When Cd3SnSF6 (space group R3m) is calculated with DFT (r2SCAN), the shear modulus is 28 GPa and the Young's modulus is 77 GPa.
We ran DFT (r2SCAN) on InSc₈SeS₁₁ (space group P3̄m1, trigonal) and found that its energy of formation is -1.99 eV per atom.
We ran r2SCAN+U on V₂PbO₇ (space group P2₁, monoclinic) and found that its shear modulus is 19 GPa and its Young's modulus is 48 GPa.
We ran DFT (r2SCAN) on Rh₃ErC (space group Pm3̄m, cubic) and found that its volume is 14.1 Å³ per atom.
When Be₂PN₃ (space group Imm2, orthorhombic) is calculated with r2SCAN+rVV10, the density is 3.26 g/cm³ and the cohesive energy is 5.50 eV/atom.
When Ga₄ZrLu (space group Imm2, orthorhombic) is calculated with DFT (r2SCAN), the net moment is 0.00 μB per atom.
When Al₄Si₁₃C₁₅PN₃ (space group P3, trigonal) is calculated with hybrid DFT (HSE06), the calculated band gap is 2.63 eV.
We ran DFT-PBEsol on the (011̄3) surface of Os₂Re₆HfScHo₂ (space group P3m1, trigonal) and found that its surface energy is 2.74 J/m².